Computed values

Task: estimate the r²SCAN+rVV10 result for a top Ni atom (originally bonded to 5 Cl) carrying 2 NH3 on (10-14) NiCl2 (lateral cell area of 1.44 nm²).
Answer: Bader charge on Ni 1.15 e, total Bader charge of the ligands 0.24 e, displacement of the Ni atom toward the vacuum 0.23 Å, shortest Ni–surface bond length 2.38 Å and number of remaining Ni–surface bonds 4